First-principles data

## hydroxylated wurtzite ZnO(0001) with a bridging OH density of 5.6 × 10¹⁴ cm⁻², surface Zn atom (bonded to 4 O; 1.3 Å below the adsorbate-free surface's top heavy atom; Zn-O 1.98 to 2.10 Å) beside the adsorbed product of the step OH* + AcOH → OAc* + H2O, 0.92 nm⁻² coverage
r2SCAN on r2SCAN+rVV10 geometries results
remark: the slab has an unscreened polarization field; the product may have lower forms
ground-state Bader charge of Zn: 1.29 e
atoms-in-molecules (AIM) charge on Zn with the core vacancy present and its charge counted: 1.85 e

## W2C in P-31m, interstitial Zn
r²SCAN results
net Bader charge of zinc: -0.09 e
local magnetic moment on Zn: 0 Bohr magnetons
V_rel: 11.6 Å³
shortest Zn-C interatomic distance: 2.27 Å
shortest Zn-W interatomic distance: 2.44 Å